DFT results

Crystal  Symmetry  Method  Result
trigonal LiAgPuBr6  P-31c, trigonal  r2SCAN+rVV10 shifted to the HSE06 gap  n⊥c (λ = 589 nm) 2.34; refractive index nc at 589 nm 2.51
tetragonal LaMgCu2Zn  I-4m2, tetragonal  r2SCAN meta-GGA  zz component of the Zn electric-field-gradient tensor in its principal axis system -3.27 ×10²¹ V/m²; Zn-site field-gradient asymmetry parameter 0.00; magnitude of CQ(Zn) 9.64 MHz; highest NQR transition frequency for Zn 2.89 MHz
SrGa2Br6  R3  r2SCAN+rVV10  NN Ga–Ga separation 2.38 angstrom; nearest-neighbour Ga–Br distance 2.39 angstrom; nearest-neighbour Sr–Br distance 3.09 angstrom
tetragonal Mg2NH  I41/amd, tetragonal  r2SCAN meta-GGA  Bader partial charge averaged over Mg sites 1.68 e; Bader partial charge averaged over N sites -2.47 e; Bader partial charge averaged over H sites -0.90 e